Crystal	Case	Functional	Remark	Si-F distance at the transition state (a bond that the reaction forms) [Å]	Scissile Si–F bond length in the transition structure [Å]	Si-Si distance at the transition state (a bond that the reaction breaks, shortest of 3) [Å]	Si-Si distance at the transition state (a bond that the reaction breaks, longest of 3) [Å]
Si(100)-(2×1), with one F on each dimer atom	etch step (*Si)2(*SiF)SiF → the surface without it + SiF2(g) (SiF2 leaving, with its neighbour's F; biaxially strained by -2%), 1.14 nm² cell	r2SCAN+rVV10	the saddle covers only part of the step	1.77	2.12	2.33	2.40